crystal  symmetry  system  method  remark  result
cubic CeO2  -  C(i) defect  r²SCAN with HSE06 band edges  a lower state may be missing  zero-phonon line for hole capture in charge state +3 2.32 eV; E_rel (h⁺ capture at q = +3) 0.44 eV; average phonon energy for hole capture in charge state +3 73 meV; lower-bound estimate of the Huang–Rhys parameter S for hole trapping in charge state +3 6.1; ΔE_b (classical, nonradiative hole capture, q = +3) 2.00 eV; emission linewidth at 300 K for hole capture by the +3 charge state 0.45 eV
alpha-Si3N4  -  Cr(Si) defect, 6c Wyckoff site, 4 N neighbors, mean distance 1.74 Å  r²SCAN with HSE06 band edges  this method missed its lab check on levels  zero-phonon line for hole capture in charge state -1 3.38 eV; E_rel (h⁺ capture at q = -1) 0.82 eV; average phonon energy for hole capture in charge state -1 95 meV; lower-bound estimate of the Huang–Rhys parameter S for hole trapping in charge state -1 8.6; ΔE_b (classical, nonradiative hole capture, q = -1) 2.01 eV; emission linewidth at 300 K for hole capture by the -1 charge state 0.67 eV
zinc-blende BN  -  Fe(i) defect  HSE  a lower state may be missing; this method missed its lab check on levels  zero-phonon line energy E_ZPL for capture of an electron by the defect with charge +2 3.45 eV; E_rel (e⁻ capture at q = +2) 0.64 eV; average phonon energy for electron capture in charge state +2 134 meV; lower limit of the Huang-Rhys parameter for electron capture at q = +2 4.8; classical barrier for nonradiative electron capture in the +2 charge state 3.05 eV; peak emission energy E_em for electron capture at charge +2 (if radiative) 2.80 eV
B-Ta2O5  -  Pd(i) defect  HSE  a lower state may be missing; this method missed its lab check on levels  zero-phonon line for hole capture in charge state +1 2.65 eV; E_rel (h⁺ capture at q = +1) 1.42 eV; average phonon energy for hole capture in charge state +1 50 meV; lower-bound estimate of the Huang–Rhys parameter S for hole trapping in charge state +1 28.2; ΔE_b (classical, nonradiative hole capture, q = +1) 0.27 eV; peak emission energy E_em for hole capture at charge +1 (if radiative) 1.23 eV
2H-MoS2  P63/mmc  Hf on Mo's site  r²SCAN+rVV10 with HSE06 band edges  -  zero-phonon line for hole capture in charge state -2 0.79 eV; E_rel (h⁺ capture at q = -2) 0.01 eV; emission linewidth at 300 K for hole capture by the -2 charge state 0.06 eV
sinoite (Si2ON2)  -  Nb(Si) defect  HSE  this method missed its lab check on levels  zero-phonon line energy E_ZPL for capture of an electron by the defect with charge +1 3.46 eV; E_rel (e⁻ capture at q = +1) 0.92 eV; average phonon energy for electron capture in charge state +1 110 meV; lower limit of the Huang-Rhys parameter for electron capture at q = +1 8.3; classical barrier for nonradiative electron capture in the +1 charge state 1.76 eV; peak emission energy E_em for electron capture at charge +1 (if radiative) 2.54 eV
zinc-blende GeSi  F-43m  Rh(Ge) defect  HSE  not converged with the cell's size  zero-phonon line for hole capture in charge state -1 0.70 eV; E_rel (h⁺ capture at q = -1) 0.29 eV; average phonon energy for hole capture in charge state -1 29 meV; lower-bound estimate of the Huang–Rhys parameter S for hole trapping in charge state -1 10.0; ΔE_b (classical, nonradiative hole capture, q = -1) 0.14 eV; peak emission energy E_em for hole capture at charge -1 (if radiative) 0.41 eV
ZnInGaO4  R3m  interstitial Ti  HSE  a lower state may be missing; the guest may have taken a host atom's site; this method missed its lab check on levels  zero-phonon line for hole capture in charge state +3 2.48 eV; E_rel (h⁺ capture at q = +3) 1.27 eV; average phonon energy for hole capture in charge state +3 68 meV; lower-bound estimate of the Huang–Rhys parameter S for hole trapping in charge state +3 18.6; ΔE_b (classical, nonradiative hole capture, q = +3) 0.29 eV; peak emission energy E_em for hole capture at charge +3 (if radiative) 1.21 eV